DFT results

At the GGA-PBEsol level, Mo migration in bulk Ir (remark: the same calculation in r2SCAN missed its lab check) shows a substitutional molybdenum energy relative to the most stable molybdenum state there of 0.00 eV and a relative stability of the Mo_Ir–V_Ir pair (energy above the most stable Mo state there) of 1.84 eV. At the GGA-PBEsol level, Mo migration along a Σ3 [1$\bar{1}$0](111) symmetric tilt boundary of bcc-W (remark: the same calculation in r2SCAN missed its lab check) shows a substitutional molybdenum energy relative to the most stable molybdenum state there of 0.00 eV, a relative stability of the Mo_W–V_W pair (energy above the most stable Mo state there) of 1.31 eV and an energy of the Mo interstitial/interstitialcy relative to the lowest-energy Mo configuration there of 0.94 eV.